DFT results

PBEsol ΔSCF on HSE06 geometries gives an O atom (bonded to 2 Si at 1.60 to 1.68 Å with an angle of 147°; 2.6 Å from the defect's centre; at the Si0.75Ge0.25/SiO2 interface at the channel's upper face) at interstitial H (charge +1; 0.9 Å into the Si0.75Ge0.25 from the Si0.75Ge0.25/SiO2 interface at the channel's upper face) in a stack of HfO2/SiO2/Si0.75Ge0.25(001) (channel strained to Si) (remark: atoms' shifts narrowly missed their lab check; one small model of the interface; the alloy is an ordered stand-in; a final state kept from drawing electrons into an empty level) an O 1s binding energy shift with respect to the same atom without the defect of 0.83 eV, an initial-state contribution to the O 1s core-level shift relative to the same atom without the defect of 0.80 eV and a screening part of the defect-induced O 1s core-level shift (same atom, with vs. without the defect) of 0.03 eV.
rev-vdW-DF2 predicts that layer of N adatoms on the Si-terminated (10-12) surface of NbSi2 (1.53 nm² cell) (remark: the surface itself rearranges; at best metastable in rev-vdW-DF2) has a work function at a coverage of 12.4 per nm² of 5.02 eV and a mean Bader charge per adsorbate at 12.4 per nm² of -1.97 e.